Ba1 O6 Rh1 Te1 in P312 by r2SCAN shifted to the HSE06 gap -> long-wavelength index of refraction 2.07, high-frequency dielectric constant 4.27, refractive index at 589 nm 2.48, zero-frequency electronic birefringence Δn(0) 0.181, 589 nm birefringence 0.708, direct absorption edge (α = 1 μm⁻¹) 2.10 eV
Ag2 Cl6 K1 Tl1 in R3 by r2SCAN+rVV10 shifted to the HSE06 gap -> long-wavelength index of refraction 1.96, high-frequency dielectric constant 3.85, refractive index at 589 nm 2.15, zero-frequency electronic birefringence Δn(0) 0.009, 589 nm birefringence 0.012, direct absorption edge (α = 1 μm⁻¹) 2.14 eV
Ni6 O7 in P-1 by r2SCAN+U shifted to the HSE06 gap -> long-wavelength index of refraction 2.56, high-frequency dielectric constant 6.55, refractive index at 589 nm 3.20, zero-frequency electronic birefringence Δn(0) 0.476, 589 nm birefringence 1.192, direct absorption edge (α = 1 μm⁻¹) 1.98 eV
Cs3 Pa1 S8 Tm3 in R-3m by r2SCAN+rVV10 shifted to the HSE06 gap -> long-wavelength index of refraction 2.09, high-frequency dielectric constant 4.38, refractive index at 589 nm 2.21, zero-frequency electronic birefringence Δn(0) 0.089, 589 nm birefringence 0.190, direct absorption edge (α = 1 μm⁻¹) 2.12 eV
As1 Cd1 P1 in I2_12_12_1 by r2SCAN shifted to the HSE06 gap -> long-wavelength index of refraction 3.29, high-frequency dielectric constant 10.8, refractive index at 589 nm 4.11, zero-frequency electronic birefringence Δn(0) 0.256, 589 nm birefringence 0.465, direct absorption edge (α = 1 μm⁻¹) 2.01 eV
F7 La5 O4 in C2 by r2SCAN shifted to the HSE06 gap -> long-wavelength index of refraction 1.77, high-frequency dielectric constant 3.12, refractive index at 589 nm 1.79, zero-frequency electronic birefringence Δn(0) 0.025, 589 nm birefringence 0.027, Abbe value 56
Ba4 Ga1 Nb1 O8 in P2_1/c by r2SCAN shifted to the HSE06 gap -> long-wavelength index of refraction 1.96, high-frequency dielectric constant 3.82, refractive index at 589 nm 2.00, zero-frequency electronic birefringence Δn(0) 0.027, 589 nm birefringence 0.029, Abbe value 34
Bi2GeO5 in Cmc21 by r2SCAN shifted to the HSE06 gap -> long-wavelength index of refraction 2.16, high-frequency dielectric constant 4.65, refractive index at 589 nm 2.22, zero-frequency electronic birefringence Δn(0) 0.046, 589 nm birefringence 0.051, Abbe value 25
Ba3 Cr2 O9 Pu1 in P-3m1 by r2SCAN+U shifted to the HSE06 gap -> long-wavelength index of refraction 2.33, high-frequency dielectric constant 5.45, refractive index at 589 nm 2.58, zero-frequency electronic birefringence Δn(0) 0.071, 589 nm birefringence 0.164, direct absorption edge (α = 1 μm⁻¹) 2.31 eV
Ca1 F6 Ti1 in C2/m by r2SCAN shifted to the HSE06 gap -> long-wavelength index of refraction 1.45, high-frequency dielectric constant 2.09, refractive index at 589 nm 1.46, zero-frequency electronic birefringence Δn(0) 0.000, 589 nm birefringence 0.000, Abbe value 51
TiO(SO4)·H2O in P2_12_12_1 by r2SCAN shifted to the HSE06 gap -> long-wavelength index of refraction 1.82, high-frequency dielectric constant 3.30, refractive index at 589 nm 1.87, zero-frequency electronic birefringence Δn(0) 0.192, 589 nm birefringence 0.226, Abbe value 22
NiMnCr2O6 in R3 by r2SCAN+U shifted to the HSE06 gap -> long-wavelength index of refraction 2.44, high-frequency dielectric constant 5.97, refractive index at 589 nm 2.62, zero-frequency electronic birefringence Δn(0) 0.010, 589 nm birefringence 0.014, Abbe value 8.4
Cs2 O8 P2 Pu1 in P-3m1 by r2SCAN shifted to the HSE06 gap -> long-wavelength index of refraction 1.63, high-frequency dielectric constant 2.67, refractive index at 589 nm 1.66, zero-frequency electronic birefringence Δn(0) 0.033, 589 nm birefringence 0.041, Abbe value 26
As2 Mn1 O4 in P4_2/mbc by r2SCAN+U shifted to the HSE06 gap -> long-wavelength index of refraction 1.93, high-frequency dielectric constant 3.71, refractive index at 589 nm 1.98, zero-frequency electronic birefringence Δn(0) 0.091, 589 nm birefringence 0.098, Abbe value 26
C14H15BrN2O4 in P2_1 by r2SCAN+rVV10 shifted to the HSE06 gap -> long-wavelength index of refraction 1.69, high-frequency dielectric constant 2.85, refractive index at 589 nm 1.72, zero-frequency electronic birefringence Δn(0) 0.147, 589 nm birefringence 0.163, Abbe value 32
Er1 Gd1 Rb2 S4 in P-3m1 by r2SCAN+rVV10 shifted to the HSE06 gap -> long-wavelength index of refraction 2.16, high-frequency dielectric constant 4.68, refractive index at 589 nm 2.27, zero-frequency electronic birefringence Δn(0) 0.087, 589 nm birefringence 0.110, Abbe value 15
C18H15AlCl3P in P-1 by r2SCAN+rVV10 shifted to the HSE06 gap -> long-wavelength index of refraction 1.78, high-frequency dielectric constant 3.16, refractive index at 589 nm 1.82, zero-frequency electronic birefringence Δn(0) 0.118, 589 nm birefringence 0.132, Abbe value 24
H6 In1 Na1 Rb2 in Fm-3m by r2SCAN shifted to the HSE06 gap -> long-wavelength index of refraction 1.83, high-frequency dielectric constant 3.34, refractive index at 589 nm 1.89, direct absorption edge (α = 1 μm⁻¹) 4.46 eV, theoretical offset of the absorption onset above the band gap 2.27 eV, direct absorption edge (α = 10 μm⁻¹) 5.19 eV
Fe1 Pt1 Sn2 Ta2 in I-42d by r2SCAN shifted to the HSE06 gap -> long-wavelength index of refraction 4.19, high-frequency dielectric constant 17.6, refractive index at 589 nm 5.79, zero-frequency electronic birefringence Δn(0) 0.026, 589 nm birefringence 0.183, direct absorption edge (α = 1 μm⁻¹) 2.15 eV
Mn1 Na1 Sc1 Te3 in Cmcm by r2SCAN+rVV10 shifted to the HSE06 gap -> long-wavelength index of refraction 2.91, high-frequency dielectric constant 8.46, refractive index at 589 nm 4.10, zero-frequency electronic birefringence Δn(0) 0.283, 589 nm birefringence 1.332, direct absorption edge (α = 1 μm⁻¹) 1.90 eV
Cs5 In1 P4 Se12 in P4_2/m by r2SCAN+rVV10 shifted to the HSE06 gap -> long-wavelength index of refraction 2.25, high-frequency dielectric constant 5.08, refractive index at 589 nm 2.41, zero-frequency electronic birefringence Δn(0) 0.032, 589 nm birefringence 0.050, direct absorption edge (α = 1 μm⁻¹) 2.73 eV
C12H13N2O8V in P-1 by r2SCAN+rVV10 shifted to the HSE06 gap -> long-wavelength index of refraction 1.78, high-frequency dielectric constant 3.17, refractive index at 589 nm 1.83, zero-frequency electronic birefringence Δn(0) 0.257, 589 nm birefringence 0.285, Abbe value 25
I5 Pb1 Tl3 in P2_12_12_1 by r2SCAN shifted to the HSE06 gap with spin–orbit coupling -> long-wavelength index of refraction 2.65, high-frequency dielectric constant 7.00, refractive index at 589 nm 3.01, zero-frequency electronic birefringence Δn(0) 0.031, 589 nm birefringence 0.064, direct absorption edge (α = 1 μm⁻¹) 2.52 eV
Cs2 Ge1 Mg1 Te4 in I-42m by r2SCAN+rVV10 shifted to the HSE06 gap -> long-wavelength index of refraction 2.42, high-frequency dielectric constant 5.85, refractive index at 589 nm 2.72, zero-frequency electronic birefringence Δn(0) 0.177, 589 nm birefringence 0.225, direct absorption edge (α = 1 μm⁻¹) 2.34 eV
FrNa2Cu3P2 in R-3m by r2SCAN shifted to the HSE06 gap -> long-wavelength index of refraction 2.91, high-frequency dielectric constant 8.49, refractive index at 589 nm 4.15, zero-frequency electronic birefringence Δn(0) 0.412, 589 nm birefringence 1.549, direct absorption edge (α = 1 μm⁻¹) 1.17 eV
B9 Ba3 O18 Sc1 in P6_3/m by r2SCAN shifted to the HSE06 gap -> long-wavelength index of refraction 1.67, high-frequency dielectric constant 2.79, refractive index at 589 nm 1.69, zero-frequency electronic birefringence Δn(0) 0.081, 589 nm birefringence 0.083, Abbe value 70
Bi2 Br1 Cl1 S2 in Pmm2 by r2SCAN shifted to the HSE06 gap with spin–orbit coupling -> long-wavelength index of refraction 3.15, high-frequency dielectric constant 9.90, refractive index at 589 nm 4.09, zero-frequency electronic birefringence Δn(0) 0.975, 589 nm birefringence 2.488, direct absorption edge (α = 1 μm⁻¹) 1.70 eV
Ba1 In4 Te7 in Pmn2_1 by r2SCAN+rVV10 shifted to the HSE06 gap -> long-wavelength index of refraction 2.88, high-frequency dielectric constant 8.32, refractive index at 589 nm 3.48, zero-frequency electronic birefringence Δn(0) 0.250, 589 nm birefringence 0.504, direct absorption edge (α = 1 μm⁻¹) 1.76 eV
Ag2 As1 Cl6 Na1 in R3 by r2SCAN+rVV10 shifted to the HSE06 gap -> long-wavelength index of refraction 2.04, high-frequency dielectric constant 4.14, refractive index at 589 nm 2.11, zero-frequency electronic birefringence Δn(0) 0.050, 589 nm birefringence 0.059, Abbe value 19
Mg30 Ni1 O32 Zn1 in P4/mmm by r2SCAN+U shifted to the HSE06 gap -> long-wavelength index of refraction 1.70, high-frequency dielectric constant 2.88, refractive index at 589 nm 1.71, zero-frequency electronic birefringence Δn(0) 0.000, 589 nm birefringence 0.000, Abbe value 67
Cd2TcBr8 in C2/m by r2SCAN+rVV10 shifted to the HSE06 gap -> long-wavelength index of refraction 2.17, high-frequency dielectric constant 4.70, refractive index at 589 nm 2.36, zero-frequency electronic birefringence Δn(0) 0.065, 589 nm birefringence 0.098, direct absorption edge (α = 1 μm⁻¹) 2.48 eV
F8 Li2 Ni3 in C2/m by r2SCAN+U shifted to the HSE06 gap -> long-wavelength index of refraction 1.48, high-frequency dielectric constant 2.19, refractive index at 589 nm 1.49, zero-frequency electronic birefringence Δn(0) 0.031, 589 nm birefringence 0.033, Abbe value 76